Calculated properties

Na3BaAs2 [Immm] was studied in HSE, where its theoretical band gap equals 1.46 eV.
Within r²SCAN, ScHf3Fe4 [R-3m] is found to have a mean Bader charge (Sc) of 1.44 e, a mean Bader charge (Hf) of 1.29 e and a mean Bader charge (Fe) of -1.33 e.
Sr2CrSbO6 [C2/m] was studied in r2SCAN+U, where its electron effective mass equals 0.73 electron masses.
Within r²SCAN, Zr4GaP [P4/mcc] is found to have an elastic constant (C11) of 218 GPa, an elastic constant (C12) of 68.0 GPa, an elastic constant (C13) of 89.2 GPa, an elastic constant (C33) of 209 GPa, an elastic constant (C44) of 107 GPa and an elastic constant (C66) of 79.6 GPa.
potassium lanthanum fluoride [Pnma] was studied in r²SCAN, where its quadrupole coupling size (La) equals 22.3 MHz and its highest NQR line (La) equals 4.64 MHz.
Within r2SCAN shifted to the HSE06 gap + spin-orbit coupling, AgBiSCl2 [Cmcm] is found to have a theoretical onset above band gap of 0.38 eV, an onset of direct absorption at 10 per μm of 2.54 eV, a direct absorption at 589 nm of 2.3 per μm and an efficiency of an ideal solar cell 0.5 μm thick by direct absorption of 20.8 %.
SrMg2Cu9 [P63/mmc] was studied in r²SCAN, where its unscreened plasma energy of free electrons equals 4.74 eV, its least unscreened plasma energy over polarisations equals 3.90 eV, its lowest plasmon equals 9.41 eV, its plasmonic quality −ε1/ε2 at 633 nm equals 1.4, its sunlight absorbed by an opaque piece equals 23 % and its daylight through a 10 nm film equals 37 %.
Sn-119 Mossbauer data on K3NaSn3Se8 [P4/nbm] was studied in r2SCAN+rVV10, where its mean isomer shift against CaSnO3 or SnO2 equals 1.60 mm/s.
Within r2SCAN+rVV10 shifted to the HSE06 gap, NbI2Br2 [Immm] is found to have a theoretical onset above band gap of 0.28 eV, an onset of direct absorption at 10 per μm of 2.37 eV, a direct absorption at 589 nm of 0.90 per μm and an efficiency of an ideal solar cell 0.5 μm thick by direct absorption of 21.3 %.
NiPt2 [I41/amd] was studied in r²SCAN, where its magnetisation equals 0.45 T and its spin polarisation at Fermi level equals -50 %.
Within r²SCAN, Np6PuN12 [R-3] is found to have a states at the Fermi level of 0.26 per eV per atom.
Y5Zr [Cm] was studied in r²SCAN, where its states at the Fermi level equals 0.88 per eV per atom.
NaSr2CrF8 [P21/c] was studied in r2SCAN+U, where its formation energy equals -3.68 eV per atom.
Within HSE, CrXeF6 [P21/c] is found to have a theoretical band gap of 3.45 eV.
Within r2SCAN+rVV10, chromium ditelluride [Cmce] (remark: elastically unstable) is found to have a density of 6.40 g/cm³.
La2Pd3AuP4 [P-4m2] was studied in r²SCAN, where its formation energy equals -0.98 eV per atom.